Computed values

Compound; Space group; Functional; Equilibrium volume V0 from ML force field relaxation only (no DFT relaxation) [Å3/atom]; Formation energy from a machine-learning potential on its own relaxed structure without DFT relaxation [eV per atom]; Energy relative to competing phases from a machine-learning potential, on a geometry optimized with the potential but not with DFT [meV atom⁻¹]
monoclinic GdAl7TaNb7O32; Pm; a learned potential, on a structure that the potential relaxed and DFT didn't; 12.11; -3.120; 67